Calculated properties

r²SCAN+rVV10 predicts that the etch step F2(g) → F (on a further Si) + F (on the site's neighbour Si), with the surface's Si-Si parted (the first reaction of F2 near the Si-Si chain bond of (*Si)(*SiF)2SiF) on Si(110) with a single fluorine atom chemisorbed on each first-layer silicon atom (1.25 nm² surface cell) (remark: so low a frequency is only rough) has a lower limit of the transition-state imaginary vibrational frequency of 33 1/cm.
r²SCAN+rVV10 gives the etch step (*Ge)(*Si)(*SiH)Ge(OH) + H2O(g) + H2O(g) → (*Si)(*SiH)Ge(OH)2 + *GeH + H2O(g) (H2O breaking the Ge-Ge back bond, with a second H2O as the proton's relay) on hydrogen-passivated Si0.5Ge0.5(100)-2×1 surface with a single H bonded to every dimer atom (at the Ge initially bonded to O (1.81 Å), Si (2.40 Å), Si (2.47 Å) and Ge (2.45 Å), breaking its 2.45 Å bond, 1.22 nm² cell) (remark: one random arrangement of the alloy) a lower limit of the transition-state imaginary vibrational frequency of 976 1/cm.
r²SCAN+rVV10 predicts that the etch step *Al + *NH2 + HCl(g) + H2O(g) → *Al-Cl + H2O(g) + NH3(g) (HCl turning NH2 into NH3, with H2O as the proton's relay) on NH2/H-terminated AlN(10-10) (one NH2 per surface Al, one H per surface N) (0.93 nm² surface cell) (remark: the saddle covers only a later part of the step; so low a frequency is only rough) has a lower limit of the transition-state imaginary vibrational frequency of 126 1/cm.